Calculated properties

hexafluoroacetylacetone (enol) adsorbed on amorphous SiO2 with 4.1 Si-CH3 per nm², 0.69 intact molecules per nm² by HSE06-D3//r2SCAN+rVV10 (remark: not checked against measurements; one small patch, and a learned potential made the glass; at best metastable, as a reacted form is lower in r2SCAN+rVV10) → Ead (negative values indicate attraction to the surface) -0.55 eV
BF3-adsorbed hydroxylated m-ZrO2 (-111) surface, 4.5 bridging OH groups/nm², 0.75 intact molecules per nm² by ωB97M-V//r2SCAN+rVV10 (remark: not checked against measurements; a bond of the surface opens) → Ead (negative values indicate attraction to the surface) -2.32 eV
Mo(CO)6 adsorption on Ge(100)-2×1 with a single H on each atom of every dimer, 0.78 intact molecules per nm² by HSE06-D3//r2SCAN+rVV10 (remark: not checked against measurements) → Ead (negative values indicate attraction to the surface) -0.59 eV
HfBr4 adsorbed on a β-Si3N4(0001) surface terminated with 6.0 NH2 nm⁻² and 6.0 NH nm⁻², 0.67 intact molecules per nm² by r2SCAN+rVV10 (remark: not checked against measurements) → Ead (negative values indicate attraction to the surface) -1.29 eV
Mo(N(CH3)2)4 adsorbed on Si-terminated tetragonal MoSi2(112) precovered with 3.6 N(CH3)2 per nm², lateral cell area: 1.65 nm² by r2SCAN+rVV10//rev-vdW-DF2 (remark: the same calculation in rev-vdW-DF2 missed its lab check on clean surfaces) → adsorption energy, with more negative values meaning stronger binding -0.81 eV
Ta((CH3)3CN)(N(CH3)2)3 adsorbed on Al-terminated Al3Ta(110) by RPBE//rev-vdW-DF2 (remark: the same calculation in rev-vdW-DF2 missed its lab check) → adsorption energy, with more negative values meaning stronger binding 0.32 eV, ΔEf [Ta(s), CH4(g), NH3(g), H2(g) reference] 10.24 eV
surface-bound AlH2(MeNC(Me)NMe) on Ni(111), Me-amd: N,N'-dimethylacetamidinate by optB88-vdW//rev-vdW-DF2 (remark: the same calculation in rev-vdW-DF2 missed its lab check; some starts fell apart, so it may be short-lived) → adsorption energy, with more negative values meaning stronger binding -2.10 eV, ΔEf [Al(s), CH4(g), NH3(g), H2(g) reference] 1.73 eV
SiH2(NEt2)2 adsorbed on bare Mo(110), 0.65 intact molecules per nm² by rev-vdW-DF2 (remark: the same calculation in r2SCAN+rVV10 missed its lab check; at best metastable, as a reacted form is lower in r2SCAN+rVV10) → Ead (negative values indicate attraction to the surface) -3.34 eV